DFT results

We ran r2SCAN+rVV10 on an isolated Ir adatom on Ir(111) with 0.25 ML of Zr substituted into the surface layer (remark: this method missed its lab check on metal adatoms; functionals disagree on its spin; the added element's arrangement is assumed) and found that its adsorption energy from the free atom (negative if bound) is -5.888 eV. We ran rev-vdW-DF2//r2SCAN+rVV10 on an inhibitor layer of butanal (bound by butanal → C4H7O* + ½ H2) on clean (100) surface of TiN (1.78 nm² cell) (remark: r2SCAN+rVV10 missed its lab check on layers' densities and losses) and found that its reaction energy per added molecule (from 0 to 0.6 per nm²) is -1.24 eV, its reaction energy per added molecule (from 0.6 to 1.1 per nm²) is -1.32 eV, its reaction energy per added molecule (from 1.1 to 2.2 per nm²) is -1.36 eV, its reaction energy per added molecule (from 2.2 to 2.8 per nm²) is -1.30 eV, its reaction energy per added molecule (from 2.8 to 3.9 per nm²) is -1.15 eV and its reaction energy per added molecule (from 3.9 to 4.5 per nm²) is -0.82 eV.